Compound & Space group & Case & Method & Result & measured \\
\hline
orthorhombic Al2O3 (aluminum(III) oxide) & Pbcn & (100) slab, outermost layer O, subsurface Al, from the bulk band edges & r²SCAN & electron affinity (EA) 0.50 eV & Al2O3 (phase not stated): electron affinity = 1.92 eV \\
BaGaN & C2/m & (20-1) surface, ending in half a plane of Ba over Ga and, on the other side, ending in half a plane of Ba over Ba & r²SCAN & γ_avg 0.89 J/m^2; average of the principal surface stresses (mean of both faces, tension positive) 0.1 N/m & - \\